Calculated properties

We ran DFT (r2SCAN) on NiSi₉ [P6₃/mmc, #194] and found that its formation energy is 0.20 eV/atom.